Computed values

When V_{W}× (site 3 of 4) in TaW (space group P1̄, No. 2) (32-atom supercell) is calculated with SG4, the electronic density of states near the Fermi level (within about 0.4 eV) is 0.777 states/eV per atom.
When Pd₂Ni₃GeSi₃ (space group Amm2, No. 38) is calculated with LDA, the electronic density of states near the Fermi level (within about 0.4 eV) is 0.358 states/eV per atom.
We ran HISS on V_{Ir}× (11-fold site) in ZrIr (space group P2₁/m, No. 11) (32-atom supercell) and found that its electronic density of states near the Fermi level (within about 0.4 eV) is 0.298 states/eV per atom.
When TaMoN (space group P4/nmm, No. 129) is calculated with r2SCAN+SOC, the electronic density of states near the Fermi level (within about 0.4 eV) is 0.260 states/eV per atom.
When V_{Nb}× in Nb₂CuC (space group P6₃/mmc, No. 194) (32-atom supercell) is calculated with HSE06, the electronic density of states near the Fermi level (within about 0.4 eV) is 0.483 states/eV per atom.
When YZr₁₁ (space group P6/mmm, No. 191) is calculated with r2SCAN, the electronic density of states near the Fermi level (within about 0.4 eV) is 1.164 states/eV per atom.
We ran rev-vdW-DF2 on V_{Zr}× (next to 6 Se) in ZrPtSe₂Te₂ (space group P3m1, No. 156) (36-atom supercell) and found that its electronic density of states near the Fermi level (within about 0.4 eV) is 0.367 states/eV per atom.
We ran r2SCAN+SOC on V_{N}× (site 2 of 3) in In₄N₃P (space group P3m1, No. 156) (32-atom supercell) and found that its electronic density of states near the Fermi level (within about 0.4 eV) is 0.130 states/eV per atom.
When the (100) facet of Y₃ZnN (space group Cmcm, No. 63) (5.3 Å thick layer) is calculated with LDA, the electronic density of states near the Fermi level (within about 0.4 eV) is 0.969 states/eV per atom.
When V_{Ru}× in NbRu₂Fe (space group Fm3̄m, No. 225) (32-atom supercell) is calculated with LDA, the electronic density of states near the Fermi level (within about 0.4 eV) is 0.884 states/eV per atom, the near-EF spin polarization is -22.54 %, the total magnetic moment per cell is 34.21 μ_B and the largest local magnetic moment (spin contribution) is 3.089 μ_B.
We ran r2SCAN on Fe_{Co} in CoNi₂Ga₃ (space group P4/mmm, No. 123) (1/4 substitution) and found that its electronic density of states near the Fermi level (within about 0.4 eV) is 0.467 states/eV per atom.
We ran HSE06 on Au₃Ag₂In (space group P6̄m2, No. 187) and found that its electronic density of states near the Fermi level (within about 0.4 eV) is 0.247 states/eV per atom.
When As_{Sn} in YZnSn (space group P6₃/mmc, No. 194) (1/12 substitution) is calculated with HSE06, the electronic density of states near the Fermi level (within about 0.4 eV) is 0.184 states/eV per atom.
We ran BEEF-vdW on Cᵢ× in Hf₂TaNbC₄ (space group R3̄m, No. 166) (32-atom supercell) and found that its electronic density of states near the Fermi level (within about 0.4 eV) is 0.271 states/eV per atom.
We ran PBEsol on V_{Al}× (next to 12 Al) in TiAl₇ (space group Fm3̄m, No. 225) (32-atom supercell) and found that its electronic density of states near the Fermi level (within about 0.4 eV) is 0.596 states/eV per atom.
When Cu_{W}× (next to 4 Ag and 8 Al) in W₂Ag₂CuAl₃ (space group P4mm, No. 99) (32-atom supercell) is calculated with PBEsol, the electronic density of states near the Fermi level (within about 0.4 eV) is 0.569 states/eV per atom.
When Bi_{V} in A15 V₃Pt (space group Pm3̄n, No. 223) (1/24 substitution) is calculated with HSE06 (remark: doubtful: the cell isn't fully relaxed), the electronic density of states near the Fermi level (within about 0.4 eV) is 0.679 states/eV per atom.
When Li_{Ga} in Sr₂RhGa (space group R3m, No. 160) (1/7 substitution) is calculated with HSE06, the electronic density of states near the Fermi level (within about 0.4 eV) is 0.570 states/eV per atom.
We ran HSE06 on PdCuZn₂ (space group P4/mmm, No. 123) (remark: doubtful: it relaxed to a cell whose proportions differ from the given one's by over 8%) and found that its electronic density of states near the Fermi level (within about 0.4 eV) is 0.281 states/eV per atom.
When a neutral Ga vacancy (6-fold site) in Y2Pd2Ga3 (space group C2/m) (28-atom cell) is calculated with MS-B86bl, the electronic density of states near the Fermi level (within about 0.4 eV) is 0.591 states/eV per atom.
We ran LDA on Bi_{Sn} (site 1 of 3) in Ba₂Ir₃AgSn₄ (space group C222, No. 21) (1/12 substitution) and found that its electronic density of states near the Fermi level (within about 0.4 eV) is 0.680 states/eV per atom.
When V_{C}× (next to 5 Hf and 1 Zr) in Hf₃ZrC₄ (space group P4/mmm, No. 123) (32-atom supercell) is calculated with r2SCAN, the electronic density of states near the Fermi level (within about 0.4 eV) is 0.174 states/eV per atom.
We ran BEEF-vdW on Hf_{Zr} (8-fold site) in Zr₄MnRh₃ (space group P4/mmm, No. 123) (1/16 substitution) and found that its electronic density of states near the Fermi level (within about 0.4 eV) is 0.783 states/eV per atom.
We ran PBEsol on I_{Te} in Y₅Ni₂Te (space group Fmmm, No. 69) (1/4 substitution) and found that its electronic density of states near the Fermi level (within about 0.4 eV) is 1.022 states/eV per atom.